DFT results

ordered Ta0.5Nb0.5C (R-3m, no. 166), B replacing C (B_{C}), 1 in every 14 substituted; GGA-PBEsol; density of states N(E) averaged over approximately E_F ± 0.4 eV: 0.331 states/eV per atom